- Y2TeSe (space group R3m), +1.5% uniaxial strain along [11-20]: DFT-LDA mean density of states in a window of roughly ±0.2 eV centred on EF 0.208 states/eV per atom
- rhombohedral LaCuO3: vdW-DF mean density of states in a window of roughly ±0.2 eV centred on EF 0.315 states/eV per atom
- Ga5Sn (space group Cmmm, #65): hybrid DFT (HSE06) (remark: doubtful: it relaxed to a cell whose proportions differ from the given one's by over 8%) mean density of states in a window of roughly ±0.2 eV centred on EF 0.290 states/eV per atom
- InAl3As4 (space group I4/mmm, #139): DFT (r2SCAN) mean density of states in a window of roughly ±0.2 eV centred on EF 0.463 states/eV per atom
- HfVSnS6 (space group R3): DFT-LDA mean density of states in a window of roughly ±0.2 eV centred on EF 0.367 states/eV per atom
- Ca3AlO (space group Pm-3m, #221): AM05 mean density of states in a window of roughly ±0.2 eV centred on EF 0.704 states/eV per atom
- NiLi7 (space group Fm-3m), on the lattice of NiAg7: HISS mean density of states in a window of roughly ±0.2 eV centred on EF 0.417 states/eV per atom, spin polarization near the Fermi level -21.89 %, largest local spin magnetic moment μ_spin 1.164 μB
- antiperovskite Lu3InN: DFT (r2SCAN) mean density of states in a window of roughly ±0.2 eV centred on EF 0.379 states/eV per atom, direction-averaged ωp 3.380 eV, direction-averaged ρλ 21.13 10⁻¹⁶ Ω m²
- BaInGe (space group C2/m, #12): optB86b-vdW mean density of states in a window of roughly ±0.2 eV centred on EF 0.177 states/eV per atom
- ZrV2C2 (space group Immm, #71), cell parameters taken from ZrTa2C2: r2SCAN+D3(BJ) mean density of states in a window of roughly ±0.2 eV centred on EF 0.445 states/eV per atom
- Pb7Si (space group R3m, #160): mBEEF mean density of states in a window of roughly ±0.2 eV centred on EF 0.263 states/eV per atom
- CrMoNi8 (space group P4/m, #83): DFT (PBEsol) mean density of states in a window of roughly ±0.2 eV centred on EF 1.170 states/eV per atom
- Sc2Te3 (scandium(III) telluride) (space group C2/c, #15), at 2 GPa: rev-vdW-DF2 mean density of states in a window of roughly ±0.2 eV centred on EF 0.063 states/eV per atom
- ZrTiGe2Si2 (space group C2): rSCAN mean density of states in a window of roughly ±0.2 eV centred on EF 0.338 states/eV per atom
- HfTaIn4 (space group P4/mmm, #123): r2SCAN-L mean density of states in a window of roughly ±0.2 eV centred on EF 0.470 states/eV per atom
- V6Zn2C (space group Immm, #71), cell parameters taken from V6Al2C: DFT (PBEsol) mean density of states in a window of roughly ±0.2 eV centred on EF 0.698 states/eV per atom